DFT results

MgO, hafnium atom occupying a magnesium lattice site, charge +2, no free-carrier scattering, 1e20 defects/cm³; HSE06 (partly with r²SCAN force constants) + T-matrix and Boltzmann transport (remark: the same calculation in r2SCAN missed its lab check on dopants that give free carriers; the defect's scattering is probably a little low); 300 K lattice thermal conductivity with phonon MFPs boundary-limited to 20 nm: 15.6 W m⁻¹ K⁻¹; 300 K lattice thermal conductivity with phonon MFPs boundary-limited to 100 nm: 23.0 W m⁻¹ K⁻¹; 300 K lattice thermal conductivity with phonon MFPs boundary-limited to 1000 nm: 29.2 W m⁻¹ K⁻¹
sinoite (Si2ON2), interstitial magnesium atom, in the growth that favours it most, with chemical potentials relative to the elements of -1.45 eV for Mg; r²SCAN with HSE06 band edges (remark: a lower state may be missing; not checked against measurements); defect formation energy of the +1 charge state for EF at the valence band edge: 0.83 eV; defect formation energy of the 0 charge state for EF at the valence band edge: 4.61 eV
CoSb2 [Pnnm], r2SCAN structure, axes c < a < b; DFT-PBEsol; ballistic conductance per unit area across the (001) plane: 0.444 ×10¹⁵ S/m²; ballistic conductance per unit area across the (100) plane: 0.209 ×10¹⁵ S/m²; ballistic conductance per unit area across the (010) plane: 0.215 ×10¹⁵ S/m²; ballistic conductance per unit area across the (110) plane: 0.211 ×10¹⁵ S/m²; ballistic conductance per unit area across the (101) plane: 0.399 ×10¹⁵ S/m²; ballistic conductance per unit area across the (011) plane: 0.400 ×10¹⁵ S/m²
CH2CHOH adsorbed on the Co(0001) surface; rev-vdW-DF2 (remark: this method missed its lab check); energy of adsorption (negative = exothermic): -1.11 eV; formation energy w.r.t. CH4(g) + H2O(g) + H2(g): 1.84 eV
oxygen interstitial close to the amorphous Al2O3/amorphous InGa3Zn2O8 interface, 2.9 Å into the amorphous Al2O3 from interface 2, bonded to 2 O at charge +2, bonded to 3 Al at charge -2; DFT-r2SCAN (remark: one site in one model; one charge is only metastable; the glass itself may hold the carrier; the same calculation in HSE06 missed its lab check); (+2/+1) charge transition level above the VBM of amorphous InGa3Zn2O8: -0.40 eV
otherwise clean GaN(10-10), with one In atom in the nearest like top site that isn't bonded to the site, reaction H* + H* → H2(g) (recombinative desorption) at two bonded surface atoms (Ga-H and N-H), 1.32 nm² cell; transition-state theory on rev-vdW-DF2//r²SCAN+rVV10 (remark: r2SCAN+rVV10 missed its lab check on barriers); lg(k/s⁻¹) at 700 °C: 1.7; lg(k/s⁻¹) at 900 °C: 3.7; lg(k/s⁻¹) at 1100 °C: 5.2
the reaction MoO2I2* + Al* → MoO2I* + AlI* on Mo(321) precovered with 5.4 Al per nm², 1.11 nm² cell; r²SCAN+rVV10//rev-vdW-DF2 (remark: the same calculation in rev-vdW-DF2 missed its lab check on clean surfaces' barriers; it may split as it lands); Ea relative to separately adsorbed reactants: 0.15 eV
zinc-blende GeSi, interstitial phosphorus atom, ordered model, charge +1; DFT-PBEsol (remark: from a small supercell, whose images affect the defect strongly; the force constants are rough); P–Si stretching force constant for the 3 nearest Si neighbors: 4.3 eV/Å²; P–Ge stretching force constant for the 3 nearest Ge neighbors: 3.9 eV/Å²
c-In2O3, oxygen self-interstitial adjacent to a gallium atom occupying an indium lattice site, charge 0, C1 symmetry, local vibrational mode: the only one, mainly a stretch of O-O; DFT-r2SCAN; mode kinetic energy fraction on the defect O: 0.51; modal KE fraction (O neighbor, 1.49 Å from defect O): 0.48; angle between ⟨111⟩ and the displacement of the defect O atom: 16 deg
substrate-free HfO2 film 4 cation layers thick, cut parallel to the (001) plane of the monoclinic P21/c crystal, bare; HSE06 on r²SCAN+rVV10 geometries (remark: not checked against measurements); surface formation energy (mean of both faces): 1.6 J/m^2; relative energy ΔE referenced to monoclinic P21/c bulk: 652.7 meV per cation; unsigned vacuum potential jump ΔV_vac between opposite faces: 0.00 eV
amorphous InGaZnO4 of low density (4.75 g/cm³), Zn atom (bonded to 3 O; to 4 O without the defect; 2.28 Å from the defect) at an O vacancy (charge +2; the missing O was bonded to 1 In and 3 Zn; nearest metals In at 2.0 Å, Zn at 2.0 Å, Zn at 2.3 Å, Zn at 3.1 Å and Zn at 3.2 Å); HSE06 on r²SCAN geometries (remark: such values missed their lab check; a learned potential made the glass); C_Q(⁶⁷Zn): 45.1 MHz
amorphous 5:1:6 indium-gallium-zinc oxide, Zn atom (bonded to 4 O; 3.62 Å from the defect) at an O vacancy holding two H (charge +2; as one H on metal and a hydroxyl; the missing O was bonded to 1 In, 1 Ga and 1 Zn; nearest metals Zn at 1.7 Å, Ga at 2.0 Å, In at 2.8 Å, Zn at 3.3 Å and Zn at 3.3 Å); DFT-r2SCAN (remark: such values missed their lab check; a learned potential made the glass; the sign means little, as η is near 1); C_Q(⁶⁷Zn): 14.9 MHz; EFG tensor asymmetry: 0.93
the aqueous equilibrium [Fe(NH2OH)(H2O)5]³⁺ ⇌ [Fe(NH2O)(H2O)5]²⁺ + H⁺, ligand, in any protonation state: hydroxylamine; ωB97M-V/SMD//B3LYP-D4 with 12 explicit outer waters (remark: this method missed its lab check; the method's mean absolute error on like measurements is 1.6 log units; a ligand is largely a radical, so the oxidation state is only formal); pKa value at 25 °C: 1.3; standard Gibbs energy of reaction (ΔrG°) at 25 °C: 7.4 kJ mol⁻¹
zircon-type ZrSiO4, fluorine atom occupying an oxygen lattice site, in its lowest form at each charge; DFT-HSE06 (remark: not checked against measurements); defect relaxation volume in charge state +1 at EF = E_VBM: 1.2 Å³; defect relaxation volume in charge state +1 at EF = E_CBM: 5.6 Å³; formation energy shift per percent of tensile biaxial (001) strain, q = +1, at EF = EV: -18 meV/%; dE_f/dε for uniaxial stress ∥ [100] (ε > 0 in tension, q = +1, EF = E_VBM, min. over orientations): -38 meV/%; max. dE_f/dε over orientations (uniaxial stress ∥ [100], tensile ε > 0, q = +1, EF = E_VBM): 21 meV/%
Ge(100)-(2×1):H, one H per surface dimer atom, reaction Ge-H* + MoO2Cl2 → Ge-MoO2Cl* + HCl (ligand exchange on a hydrogen-ended surface), 1.28 nm² cell; HSE06-D3(BJ)//r²SCAN+rVV10 with a CCSD(T) cluster correction (remark: not checked against measurements); Ea from the adsorbed state: 1.20 eV; reverse barrier from the adsorbed products: 0.66 eV; ΔE‡_overall, largest rise from any state to a subsequent one, desorption step included: 1.20 eV
ZnO, arsenic atom occupying an oxygen lattice site, charge 0, spin 1/2, about Cs symmetry; DD-PBE0 on HSE06 geometries; spin population summed over all As atoms: 0.53 electrons; spin population summed over all O atoms: 0.27 electrons; spin population summed over all Zn atoms: 0.21 electrons